Simulation summary

CuBF₄ (cuprous tetrafluoroborate) (P2₁/c); r²SCAN; distance to the next valence band: 0.00 eV
NaSbSe2 (C2/c); r²SCAN+rVV10; distance to the next valence band: 0.69 eV
Pr₂ZrSe₅ (Pnma); r²SCAN; distance to the next valence band: 0.24 eV
ordered ZnTe₀.₁₂₅Se₀.₈₇₅ (F-43m); r²SCAN; distance to the next valence band: 0.00 eV
(NH₄)₂NaInF₆ (Fm-3m); r²SCAN; distance to the next valence band: 0.00 eV
FrKI₂ (R-3m); r²SCAN+rVV10; distance to the next valence band: 0.00 eV
Ca₆Al₇O₁₆F (I-42d); r²SCAN; distance to the next valence band: 0.00 eV
Ac₂Pa₂O₇ (Fd-3m); r²SCAN; distance to the next valence band: 0.21 eV
K₂TlCd₂F₇ (I4/mmm); r²SCAN; distance to the next valence band: 0.00 eV
RbGa₃ (I-4m2); r²SCAN; distance to the next valence band: 0.39 eV
CdCl6 (P-1); r²SCAN+rVV10; distance to the next valence band: 0.02 eV
SrMgCdBr₆ (P-31c); r²SCAN+rVV10; distance to the next valence band: 0.00 eV
TlTbMgBr₆ (P-31c); r²SCAN+rVV10; distance to the next valence band: 0.46 eV
ordered In₀.₅Ga₁.₅O₃ (P-1); r²SCAN; distance to the next valence band: 0.01 eV
C₇H₁₁N₃O₅ (P2₁); r²SCAN+rVV10; distance to the next valence band: 0.01 eV
NaLiBaGeS4 (I-4); r²SCAN; distance to the next valence band: 0.25 eV
C₁₅H₁₃Cl₃N₃NdO (P-1); r²SCAN+rVV10; distance to the next valence band: 0.08 eV
C8H8Cl3N3O4S2 (P-1); r²SCAN+rVV10; distance to the next valence band: 0.02 eV
Pb₃CdF₈ (Pm-3m); r²SCAN; distance to the next valence band: 0.00 eV
ordered K₂.₅Na₀.₅P (P6₃/mmc); r²SCAN+rVV10; distance to the next valence band: 0.00 eV
C6H8N2O4S (P21/m); r²SCAN+rVV10; distance to the next valence band: 0.16 eV
Y2Ti2SiO9 (C2/m); r²SCAN; distance to the next valence band: 0.00 eV
ordered SnI₁.₇₅Br₀.₂₅ (P3m1); r²SCAN+rVV10; distance to the next valence band: 0.09 eV
SO3 (Ama2); r²SCAN+rVV10; distance to the next valence band: 0.07 eV